In2BiS (space group R-3m) by DFT-r2SCAN (remark: doubtful: it relaxed to a cell whose proportions differ from the given one's by over 8%) → mean density of states in a window of roughly ±0.2 eV centred on E_F 0.428 states/eV per atom, average v_F 8.053 10⁵ m/s, Hill-averaged shear modulus G_H 15.07 GPa, E_Hill 41.35 GPa, elastic modulus C11 70.38 GPa, elastic modulus C12 47.22 GPa
Hf2NbC3 (space group P-3m1), +1.6% uniaxial strain along [0001], other dimensions held by AM05 → mean density of states in a window of roughly ±0.2 eV centred on E_F 0.273 states/eV per atom
Ti4IrRh (space group P4/mmm) by DFT-r2SCAN → mean density of states in a window of roughly ±0.2 eV centred on E_F 0.389 states/eV per atom, direction-averaged ω_p 3.788 eV, basal-plane Drude plasma energy ħω_p 4.101 eV, ħω_p,c 3.065 eV, product of resistivity and electron mean free path, averaged over directions 16.23 10⁻¹⁶ Ω m², bulk resistivity × MFP, basal plane 13.92 10⁻¹⁶ Ω m²
Ti2Ga (space group Immm) by rSCAN → mean density of states in a window of roughly ±0.2 eV centred on E_F 0.607 states/eV per atom, average v_F 2.924 10⁵ m/s
Mo2Co (space group I4/mcm) by LAK → mean density of states in a window of roughly ±0.2 eV centred on E_F 0.993 states/eV per atom
ZrVIr (space group Imma) by DFT-r2SCAN → mean density of states in a window of roughly ±0.2 eV centred on E_F 0.684 states/eV per atom, direction-averaged ω_p 4.028 eV, product of resistivity and electron mean free path, averaged over directions 12.54 10⁻¹⁶ Ω m²
MnLi5 (space group Cmmm) by HSEsol (remark: not the ground state; doubtful: it relaxed to a cell whose proportions differ from the given one's by over 8%) → mean density of states in a window of roughly ±0.2 eV centred on E_F 0.406 states/eV per atom, spin polarization near E_F -13.62 %, largest local magnetic moment (spin contribution) 4.824 μB
AuO (space group P42/mmc) by DFT-PBEsol → mean density of states in a window of roughly ±0.2 eV centred on E_F 0.371 states/eV per atom, average v_F 4.250 10⁵ m/s, Hill-averaged shear modulus G_H 12.37 GPa, E_Hill 36.11 GPa, elastic modulus C11 183.4 GPa, elastic modulus C12 112.1 GPa